First-principles data

formula & case & method & remark & result \\
\hline
Mg-Hf co-doped wurtzite GaN with 4.17% Mg and 4.17% Hf on the cation sites & no applied stress, one quasirandom Ga$_{44}$Mg$_{2}$Hf$_{2}$N$_{48}$ supercell, single-domain homogeneous reversal by way of the h-BN-type structure & DFT (LDA) & not checked against measurements & ferroelectric switching barrier 411.3 meV per formula unit; reaction energy of polarization switching, E$_{final}$ − E$_{initial}$, without dopant rearrangement 1.0 meV per formula unit; ½ΔP on switching, c-axis component 133.5 μC cm⁻² \\
polar orthorhombic (Pca21) ZrO2 with Ti on 6.25% of the cation sites & (001) film at -1% biaxial strain, one quasi-random Zr30Ti2O64 cell, lowest unconstrained path found for polarization reversal in 32 formula units & r²SCAN+rVV10 & not checked against measurements; the path passes a structure below both polar states & ferroelectric switching barrier 29.8 meV per formula unit \\
Pca2₁ Hf$_{0.5}$Zr$_{0.5}$O$_{2}$ with 6.25% Sc on cation sites, compensated by vacancies on 1.56% of O sites & Hf$_{15}$Zr$_{15}$Sc$_{2}$O$_{63}$ SQS (one configuration), (001) film strained biaxially by +2%, collective polarization reversal, o-t-o path & HSE06 on r²SCAN+rVV10 geometries & not checked against measurements; the tetragonal structure is distorted & ferroelectric switching barrier 25.3 meV per formula unit \\
Ca-V co-doped wurtzite AlN with 4.17% Ca and 2.08% V on the cation sites & no applied stress, one quasirandom Al$_{45}$Ca$_{2}$VN$_{48}$ supercell, single-domain homogeneous reversal by way of the h-BN-type structure & DFT (PBEsol) & not checked against measurements & ferroelectric switching barrier 172.0 meV per formula unit; reaction energy of polarization switching, E$_{final}$ − E$_{initial}$, without dopant rearrangement 0.7 meV per formula unit; ½ΔP on switching, c-axis component 130.7 μC cm⁻² \\
wurtzite-structure Ga$_{0.75}$Sc$_{0.25}$N with 4.17% of its cation sites occupied by B & no applied stress, one quasirandom Ga$_{34}$Sc$_{12}$B$_{2}$N$_{48}$ supercell, lowest-energy route found for polarity inversion of 48 f.u., path unconstrained & DFT (LDA) & not checked against measurements & ferroelectric switching barrier 85.9 meV per formula unit \\
HfO$_{2}$ (Pca2₁) & (111) film at -2% in-plane biaxial strain, single-domain switching via the tetragonal structure & r²SCAN+rVV10 & not checked against measurements & ferroelectric switching barrier 70.5 meV per formula unit; ½ΔP on switching, c-axis component 57.9 μC cm⁻²; spontaneous polarization along the film normal 34.6 μC cm⁻² \\
Pca2₁ ZrO$_{2}$ with 3.12% Ba on cation sites, compensated by vacancies on 1.56% of O sites & film orientation (111), biaxial strain 0%, one Zr$_{31}$BaO$_{63}$ SQS, switching path: uniform, via Pbcm, oxygen through the cation planes & HSE06 on r²SCAN+rVV10 geometries & not checked against measurements & ferroelectric switching barrier 155.2 meV per formula unit \\
polar orthorhombic Hf$_{0.5}$Zr$_{0.5}$O$_{2}$ whose cation sites are 6.25% Al and 3.12% Ge, with 1.56% of the O sites vacant to compensate & zero stress, one Zr$_{15}$Hf$_{14}$Al$_{2}$GeO$_{63}$ SQS supercell, coherent switching path through the t-phase & DFT (LDA) & not checked against measurements; the tetragonal structure is distorted & ferroelectric switching barrier 54.2 meV per formula unit; reaction energy of polarization switching, E$_{final}$ − E$_{initial}$, without dopant rearrangement 49.3 meV per formula unit; ½ΔP on switching, c-axis component 43.0 μC cm⁻² \\
polar orthorhombic Hf$_{0.5}$Zr$_{0.5}$O$_{2}$ whose cation sites are 6.25% La and 6.25% Sc, with 3.12% of the O sites vacant to compensate & no applied stress, one quasirandom Hf$_{14}$Zr$_{14}$La$_{2}$Sc$_{2}$O$_{62}$ supercell, lowest-energy route found for polarity inversion of 32 f.u., path unconstrained & DFT (r2SCAN) & not checked against measurements; the polar phase is strongly distorted & ferroelectric switching barrier 80.4 meV per formula unit \\
wurtzite AlN with Sc on 25% of the cation sites & (0001) film at +1% biaxial strain, one quasi-random Al36Sc12N48 cell, uniform polarization reversal through the layered hexagonal structure & HSE06 on r²SCAN+rVV10 geometries & not checked against measurements & ferroelectric switching barrier 214.1 meV per formula unit \\
Pca2₁ HfO$_{2}$ with La on 3.12% and Nb on 3.12% of the cation sites & no applied stress, one quasirandom Hf$_{30}$LaNbO$_{64}$ supercell, lowest-energy route found for polarity inversion of 32 f.u., path unconstrained & DFT (r2SCAN) & not checked against measurements & ferroelectric switching barrier 62.5 meV per formula unit \\
wurtzite-structure GaN with 33.3% of its cation sites occupied by Sc & +1% biaxially strained (0001) film, disorder represented by a single Ga$_{32}$Sc$_{16}$N$_{48}$ SQS, concerted polarization flip through the flat-layered hexagonal structure & DFT (r2SCAN) & not checked against measurements & ferroelectric switching barrier 272.5 meV per formula unit; reaction energy of polarization switching, E$_{final}$ − E$_{initial}$, without dopant rearrangement 0.7 meV per formula unit \\
wurtzite AlN with Y on 25% of the cation sites & stress-free, one quasi-random Al36Y12N48 cell, lowest unconstrained path found for polarization reversal in 48 formula units & DFT (LDA) & not checked against measurements & ferroelectric switching barrier 62.9 meV per formula unit \\
wurtzite Al0.67Sc0.33N with La on 8.33% of the cation sites & (0001) film at 0% biaxial strain, one quasi-random Al28Sc16La4N48 cell, uniform polarization reversal through the layered hexagonal structure & DFT (PBEsol) & not checked against measurements & ferroelectric switching barrier 263.5 meV per formula unit; reaction energy of polarization switching, E$_{final}$ − E$_{initial}$, without dopant rearrangement 10.7 meV per formula unit; ½ΔP on switching, c-axis component 102.6 μC cm⁻² \\
Nb-doped polar orthorhombic (Pca2_1) ZrO$_{2}$ with Nb on 12.5% of the cation sites and compensating vacancies on 3.12% of the cation sites & stress-free boundary conditions, one quasirandom Zr$_{27}$Nb$_{4}$O$_{64}$ simulation cell, whole-cell polarization switching that swaps polar and spacer layers & DFT (LDA) & not checked against measurements & ferroelectric switching barrier 45.5 meV per formula unit; reaction energy of polarization switching, E$_{final}$ − E$_{initial}$, without dopant rearrangement 7.3 meV per formula unit; ½ΔP on switching, c-axis component 59.8 μC cm⁻² \\
polar orthorhombic (Pca21) HfO$_{2}$ with Ce on 6.25% of the cation sites & no applied stress, one quasirandom Hf$_{30}$Ce$_{2}$O$_{64}$ supercell, lowest-energy route found for polarity inversion of 32 f.u., path unconstrained & DFT (r2SCAN) & not checked against measurements & ferroelectric switching barrier 61.6 meV per formula unit \\